low-density a-InGaZnO4 (ρ = 5.24 g/cm³), Ga atom (bonded to 4 O; 3.68 Å from the defect) at interstitial H (charge -1; as H on metal; nearest metals Zn at 1.6 Å, Zn at 1.8 Å, Zn at 3.3 Å, Ga at 3.4 Å and Ga at 3.7 Å) by HSE06 on r²SCAN geometries (remark: such values missed their lab check; a learned potential made the glass; usually not the lowest form at this charge) -> NQCC C_Q for Ga-71 -11.0 MHz